Simulation summary

Task: estimate the r2SCAN on HSE06 geometries result for a Fe–Li defect pair (Fe<sub>Ga</sub>–Li<sub>i</sub>) in hexagonal gallium nitride (charge 0, spin 2, about Cs symmetry, nucleus: Ga with 4 N at 1.91 to 1.96 Å, 3.15 Å from the atom with the most spin, mean of 2 alike) (remark: the isotropic part lacks core polarization; in a test radical the isotropic part was over 25% off the all-electron value).
Answer: isotropic hyperfine parameter a(⁶⁹Ga) 12.5 MHz and Ga-69 dipolar hyperfine constant A<sub>dip</sub> (A∥ = A<sub>iso</sub> + 2A_dip) 1.03 MHz